r²SCAN+D3(BJ)-ATM predicts that Na6Ca3Ge3Se2Br16 (P1) (close pair) has an energy of the pair relative to the two isolated defects of -0.980 eV. r²SCAN gives Li$_{10}$Ga$_{2}$SeS$_{7}$ (No. 6) (far pair) an energy of the pair relative to the two isolated defects of -0.009 eV. SCAN+rVV10 gives LaY5Ta2O14 (C2/m) (far pair) (remark: doubtful: it includes the strain energy of another functional's geometry) an energy of the pair relative to the two isolated defects of -0.026 eV. mBEEF gives Mg$_{6}$La$_{3}$Zn$_{3}$AsP$_{8}$ (No. 157) (close pair) (remark: doubtful: it includes the strain energy of another functional's geometry) an energy of the pair relative to the two isolated defects of 0.024 eV. HSE06 gives Ta16Ru2C9 (C2/m) (middle pair) (remark: doubtful: it includes the strain energy of another functional's geometry) an energy of the pair relative to the two isolated defects of -0.180 eV. MS-B86bl gives Mg$_{7}$BiTe$_{8}$ (No. 115) (far pair) (remark: doubtful: the cell, or its vacuum, may be too small for this result) an energy of the pair relative to the two isolated defects of -0.358 eV. LDA gives Zr6NiSi5 (Amm2) (middle pair) (remark: doubtful: it includes the strain energy of another functional's geometry) an energy of the pair relative to the two isolated defects of 0.387 eV. MACE-MPA-0 (machine-learned potential) gives Zr$_{2}$Co$_{12}$GaSi$_{6}$ (No. 6) (far pair) an energy of the pair relative to the two isolated defects of 0.421 eV. r²SCAN predicts that Ga$_{6}$Al$_{2}$P$_{2}$SiSb$_{5}$ (No. 38) (far pair) has an energy of the pair relative to the two isolated defects of 0.065 eV. PET-OMAD-S (machine-learned potential) gives In2Al6SnSb7 (Imm2) (middle pair) (remark: doubtful: the cells may differ in a second way, such as a distortion that only some of them made, so their differences needn't come from the stated change) an energy of the pair relative to the two isolated defects of -0.100 eV. r²SCAN+rVV10 predicts that Pd$_{8}$ON$_{15}$ (No. 148) (close pair) (remark: doubtful) has an energy of the pair relative to the two isolated defects of -0.102 eV. r²SCAN gives Zr6Ni2Si5Ge (P1) (far pair) (remark: doubtful: the reference from which the result counts may be unsound) an energy of the pair relative to the two isolated defects of -0.003 eV. r²SCAN+D3(BJ) predicts that As$_{14}$In$_{2}$Te$_{19}$ (No. 1) (close pair) (remark: doubtful: it includes the strain energy of another functional's geometry) has an energy of the pair relative to the two isolated defects of -0.083 eV. SCAN+rVV10 predicts that CdAg$_{5}$Al$_{10}$ (No. 8) (close pair) (remark: doubtful: it includes the strain energy of another functional's geometry) has an energy of the pair relative to the two isolated defects of -0.246 eV. PET-OMat-S (machine-learned potential) gives Rb$_{3}$K$_{3}$Pd$_{3}$SiC$_{5}$ (No. 157) (middle pair) an energy of the pair relative to the two isolated defects of 0.933 eV. HSE06+D3(BJ) gives Bi$_{3}$Sb$_{3}$O$_{3}$AsS$_{5}$ (No. 35) (middle pair) (remark: doubtful: it includes the strain energy of another functional's geometry) an energy of the pair relative to the two isolated defects of 0.995 eV. r²SCAN+SOC predicts that Hf$_{10}$MoGe$_{5}$ (No. 6) (middle pair) (remark: doubtful: it includes the strain energy of another functional's geometry) has an energy of the pair relative to the two isolated defects of 0.213 eV. HSE06 gives Ca4LaY3Te7S (P1) (close pair) (remark: doubtful: it includes the strain energy of another functional's geometry) an energy of the pair relative to the two isolated defects of -0.137 eV. r²SCAN predicts that W$_{2}$Mo$_{2}$Si$_{6}$GeC$_{9}$ (No. 6) (close pair) (remark: doubtful: the cell's symmetry or starting geometry may have kept it from a lower structure) has an energy of the pair relative to the two isolated defects of -1.049 eV. optB88-vdW predicts that Y7Sc7Te2Se12 (R3) (far pair) (remark: doubtful: it includes the strain energy of another functional's geometry) has an energy of the pair relative to the two isolated defects of -0.057 eV. HSE06 gives Sn$_{6}$Ge$_{14}$As (No. 8) (middle pair) (remark: doubtful: it includes the strain energy of another functional's geometry) an energy of the pair relative to the two isolated defects of 0.430 eV. BEEF-vdW gives Mo$_{6}$S$_{7}$Br (No. 1) (middle pair) (remark: doubtful: it includes the strain energy of another functional's geometry) an energy of the pair relative to the two isolated defects of 0.591 eV. MACE-MPA-0 (machine-learned potential) predicts that Sc$_{6}$Al$_{2}$PO$_{11}$ (No. 1) (close pair) has an energy of the pair relative to the two isolated defects of -3.628 eV. MS0 gives Cr$_{15}$Sb (No. 71) (close pair) (remark: doubtful: it includes the strain energy of another functional's geometry) an energy of the pair relative to the two isolated defects of 0.679 eV. HSE12s predicts that AlGe13C2 (Cm) (middle pair) (remark: doubtful: it includes the strain energy of another functional's geometry) has an energy of the pair relative to the two isolated defects of -0.001 eV. r²SCAN+D3(BJ) gives Sb$_{12}$Se$_{2}$Te$_{21}$ (No. 146) (middle pair) (remark: doubtful: it includes the strain energy of another functional's geometry) an energy of the pair relative to the two isolated defects of 0.091 eV. r²SCAN gives Au$_{8}$CdCu$_{5}$Zn$_{2}$ (No. 8) (far pair) (remark: doubtful) an energy of the pair relative to the two isolated defects of -0.325 eV. HSE06 predicts that Sr$_{6}$Cd$_{4}$GeP$_{7}$ (No. 12) (close pair) (remark: doubtful: it includes the strain energy of another functional's geometry) has an energy of the pair relative to the two isolated defects of -0.162 eV. HISS predicts that Mg$_{9}$Zr$_{3}$Zn$_{2}$Cu$_{22}$ (No. 8) (close pair) (remark: doubtful: it includes the strain energy of another functional's geometry) has an energy of the pair relative to the two isolated defects of 0.009 eV. optB88-vdW gives La$_{3}$Ni$_{3}$Au$_{3}$Sn$_{5}$Sb (No. 1) (close pair) (remark: doubtful: it includes the strain energy of another functional's geometry) an energy of the pair relative to the two isolated defects of -0.011 eV. PBEsol predicts that Ca4Ta4SO13 (Pmma) (far pair) has an energy of the pair relative to the two isolated defects of 0.349 eV. HSE06 predicts that Ru$_{2}$Al$_{11}$Pb (No. 1) (middle pair) (remark: doubtful: it includes the strain energy of another functional's geometry) has an energy of the pair relative to the two isolated defects of -0.162 eV.